Computed values

## α-quartz SiO2 in P3221, interstitial N, charge -1, atom: N with 1 O at 1.46 Å and 2 Si at 1.70 Å, part of the defect
HSE06 ΔSCF on r2SCAN geometries results
remark: such values missed their lab check
N 1s core-level shift with respect to N_O in the -1 charge state: 3.55 eV

## bare Ir(111), N atom (bonded to 2 C and Zr, and to Ir of the surface; one of 3 alike) of intact adsorbed ZrCp(NMe2)3, coverage 0.98 per nm²
r2SCAN ΔSCF on r2SCAN+rVV10 geometries results
remark: not checked against measurements; at best metastable, as a reacted form is lower
N 1s binding energy plus the adsorbate-free surface's work function, minus the 1s binding energy of N bonded to 2 C and Zr in gas-phase ZrCp(NMe2)3: 1.50 eV
initial-state part of the N 1s shift (relative to N bonded to 2 C and Zr in gaseous ZrCp(NMe2)3, after adding the adsorbate-free surface's work function): 3.81 eV
final-state (screening) part of the N 1s shift (relative to N bonded to 2 C and Zr in gaseous ZrCp(NMe2)3, after adding the adsorbate-free surface's work function): -2.31 eV

## h-BN in P63/mmc, N on B's site, at the measured lattice, charge 0, atom: N with 3 N at 1.48 Å, part of the defect
PBEsol ΔSCF on r2SCAN geometries results
remark: such values missed their lab check
N 1s core-level shift relative to the perfect crystal: 3.58 eV

## hydroxylated hexagonal La2O3(0001), with 10.0 OH per nm², N atom (in C6H18HfN3; bonded to 2 C and Hf; accepting an H bond from O; one of 3 alike) of the adsorbed product of the step O-H* + Hf(NMe2)4 → O-Hf(NMe2)3* + HNMe2, coverage 0.83 per nm²
r2SCAN ΔSCF on r2SCAN+rVV10 geometries results
remark: not checked against measurements; one of several forms of this termination; the surface is metastable, as it has a lower form; the product may have lower forms; a little less sure, as it converged slowly
N 1s binding energy shift relative to N bonded to 2 C and one Hf in gas-phase TDMAH: -1.99 eV
final-state relaxation part of the N 1s chemical shift relative to N bonded to 2 C and one Hf in an isolated Hf(NMe2)4 molecule: -0.86 eV

## beta-Si3N4 in P63/m, B on Si's site next to P on Si's site, charge 0, atom: N with 1 P at 1.63 Å, 1 Si at 1.76 Å and 1 B at 1.77 Å, 1.6 Å from the defect
HSE06 ΔSCF on r2SCAN geometries results
remark: such values missed their lab check
nitrogen 1s core-electron binding energy minus its value at the same site in the defect-free lattice: 0.29 eV
N 1s BE shift referenced to the mean over N sites in the pristine host: 0.39 eV

## 4H-SiC, complex of a silicon antisite on the carbon site and the nitrogen interstitial, 4H polytype, charge +1, on the C site with 4 Si at 1.88 to 1.90 Å, atom: N with 3 Si at 1.68 to 1.69 Å, part of the defect
HSE06 ΔSCF on r2SCAN geometries results
remark: such values missed their lab check
N 1s core-level shift with respect to N_C in the +1 charge state: -2.56 eV

## amorphous InGaZnO4 with 6.9 OH per nm², N atom (in C10H31N5Ta; bonded to H, 2 C and Ta; donating an H bond to O) of reacted Ta(NMe2)5 (turned into C10H31N5Ta (with H from the slab, on Ga and O)), coverage 0.86 per nm²
r2SCAN ΔSCF on r2SCAN+rVV10 geometries results
remark: not checked against measurements; one small patch, and a learned potential made the glass; the surface is metastable, as it has a lower form; other products may be lower
core-level N 1s binding-energy shift (relative to N bonded to 2 C and Ta in gaseous Ta(NMe2)5, the mean over its unlike such atoms): 1.00 eV
initial-state part of the N 1s shift (relative to N bonded to 2 C and Ta in gaseous Ta(NMe2)5, the mean over its unlike such atoms): 1.47 eV
final-state (screening) part of the N 1s shift (relative to N bonded to 2 C and Ta in gaseous Ta(NMe2)5, the mean over its unlike such atoms): -0.47 eV

## wurtzite AlN, platinum incorporated on the aluminum sublattice, charge -3, atom: N with 3 Al at 1.78 to 1.82 Å and 1 Pt at 2.10 Å, 2.1 Å from the defect
PBEsol ΔSCF on r2SCAN geometries results
remark: such values missed their lab check
N 1s core-level shift relative to the perfect crystal: -2.26 eV